Sr2CoAuC (P4/mmm, No. 123) was studied in DFT-HSE06 (remark: without LO-TO splitting), where its maximum zone-center phonon frequency (no LO-TO splitting) equals 646 cm-1.
Within rVV10, In2GaSe3 (C2/m, No. 12) is found to have a CBM effective mass of 0.12 m_e.
Within OFR2, ScGaAlN3 (P3m1, No. 156) is found to have an enthalpy of formation of -1.21 eV per atom.
NaLaOsH6 (F-43m, No. 216) was studied in PBEsol+D3(BJ), where its frequency of the lowest Γ-point optical mode (negative values denote imaginary frequencies) equals 146.3 cm-1, its orientationally averaged electronic relative permittivity εr,∞ equals 5.582, its isotropically averaged refractive index n(λ → ∞) equals 2.363 and its birefringence (ne − no) equals 0.000.